With HSE06 hybrid DFT, we obtain for Si₂CSn(100) surface (space group No. 42) (film thickness 12.8 Å) a calculated Eg^dir of 1.292 eV.
Calculations on the (001) surface of RhNi₄Cu₄ intermetallic (space group No. 139) (film thickness 5.3 Å) with WC yield a DOS near EF (about ±0.2 eV) of 1.320 states/eV per atom, a spin polarization ratio near the Fermi energy of -61.30 % and a largest local magnetic moment (spin contribution) of 0.810 Bohr magnetons.
Calculations on the Mg_{Ni} defect in nickel tantalate (space group No. 136) (1 in every 4 substituted) with r2SCAN meta-GGA yield a cell parameter a of 4.726 Å, a unit cell dimension c of 9.113 Å, an average distance from the impurity site to the 6 nearest atoms of 2.090 Å and a relative change in volume per atom of 0.255 %.
With GGA-PBEsol, we obtain for Cs2RbIn9 (space group I-4m2) an E_f of -0.16 eV/atom.
Calculations on Sr₂Ba₃CdPb₂Te₈ (space group No. 12) with OFR2 (remark: doubtful: it includes the strain energy of another functional's geometry) yield an energy of mixing ΔE_mix (reference states: SrBa₂PbTe₄ and SrCd₂PbTe₄, both in space group P2/m) of 38.42 meV atom⁻¹.
With HSE06 hybrid DFT, we obtain for the Sb_{P} defect (next to 1 Al and 3 Ga) in Ga₆AlP₂As₅ (space group No. 8) (1 in every 6 substituted) (remark: doubtful: it includes the strain energy of another functional's geometry) a substitution energy E_sub of 0.85 eV.
Calculations on a neutral Al-on-Cu antisite in Ru2CuAl3 (space group P4/mmm) (24-atom cell, from the pure elements) with HSE06 hybrid DFT (remark: doubtful: it includes the strain energy of another functional's geometry) yield a formation enthalpy of 0.39 eV.
Calculations on the Al_{Ge} defect (site 1 of 2) in CuInGe₂O₆ (space group No. 146) (1 in every 8 substituted) with vdW-DF yield a DOS near EF (about ±0.4 eV) of 0.701 states/eV per atom.